tin oxide Sn$_{3}$O$_{4}$ in P2$_{1}$/c, no. 14, -0.75% uniaxial strain parallel to [001]; r²SCAN+rVV10; volume 16 Å³/atom
WCo4Ga3 in P4/mmm; GGA-PBEsol; volume 12 Å³/atom